Calculated properties

1. crystalline Ti3MoN4 on amorphous ZrO2 with 2 O/nm² between them: r²SCAN with HSE06 band edges (remark: a learned potential made the glass; doubtful) p-type barrier height 3.76 eV